First-principles data

| compound | symmetry | case | functional | remark | bulk modulus B0 [GPa] |
|---|---|---|---|---|---|
| Sb2Te2SeS | #2 | - | PET-OMAD-S+D3(BJ) (machine-learned potential) | - | 40 |
| cesium rubidium selenide (CsRbSe) | #216 | - | DFT-PBEsol | - | 14 |
| B2PN | #122 | - | PET-OMAD-S (machine-learned potential) | - | 232 |
| Hf-Rh-Pt compound HfRhPt | #194 | - | hybrid DFT (HSE06) | - | 220 |
| strontium calcium tungsten oxide (Sr2CaWO6) | #12 | - | DFT-PBEsol | - | 124 |
| Sn2Ge3S2Te3 | Cm | - | PET-MAD-S 1.6 (machine-learned potential) | - | 27 |
| Ti-Co-Pd compound Ti4CoPd | #65 | - | hybrid DFT (HSE06) | - | 162 |
| tungsten hafnium sulfide (WHf3S8) | #187 | - | rVV10 | - | 47 |
| lithium silver scandium sulfide (LiAgSc2S4) | #82 | - | PET-MAD-S 1.6 (machine-learned potential) | - | 45 |
| Fe-Ni-Ga compound Fe3Ni4Ga | #123 | - | SevenNet-0 (machine-learned potential) | - | 158 |
| strontium lead tin telluride (SrPb2SnTe4) | #123 | - | DFT-PBEsol | - | 42 |
| AuGeSb | #198 | - | DFT-PBEsol | - | 92 |
| VPdS2 | P-6m2 | - | DFT-PBEsol | - | 132 |
| Ca2Al2S2Se3 | #164 | - | rVV10 | - | 38 |
| tantalum titanium nitride (Ta2TiN3) | #190 | - | DFT-PBEsol | - | 300 |
| Zr-Pd-Sn compound ZrPdSn | #194 | - | PET-OMAD-S (machine-learned potential) | - | 125 |
| Ti2N2O | Cmc21 | - | MACE-MPA-0 (machine-learned potential) | - | 70 |
| ruthenium aluminum germanide (Ru2Al2Ge) | #164 | - | MACE-MPA-0 (machine-learned potential) | - | 152 |
| LaYO2H2 | #115 | (1+1) SL | hybrid DFT (HSE06) | - | 120 |
| ZrAuGe2 | P4/mmm | - | PET-OMAD-S (machine-learned potential) | - | 120 |
| Ba-Ag-Ga compound BaAg2Ga | #166 | - | DFT-PBEsol | - | 46 |
| KGaGeS4 | #82 | - | hybrid DFT (HSE06) | - | 25 |
| Pb3SnO | Pm-3m | - | MACE-MPA-0 (machine-learned potential) | - | 64 |
| hafnium zirconium nitride (HfZr5N6) | #187 | - | PET-MAD-S 1.6 (machine-learned potential) | - | 238 |
| barium calcium molybdenum oxide (BaCaMo2O8) | #82 | - | vdW-DF2 | - | 65 |
| MnSF | #156 | - | rVV10 | not the ground state | 39 |
| Ca-La-Ir-In compound CaLaIrIn | #38 | - | hybrid DFT (HSE06) | - | 56 |
| InPS | #11 | - | PET-OMAD-S (machine-learned potential) | - | 64 |
| MgVFe4 | F-43m | - | DFT-PBEsol | doubtful | 162 |
| Na2MgSnTe4 | P2/m | - | DFT-PBEsol | - | 32 |
| Rb2NaAlH6 | Fm-3m | - | SevenNet-0 (machine-learned potential) | - | 23 |
| MnIrPtAu | Pmmm | - | DFT-PBEsol | not the ground state | 239 |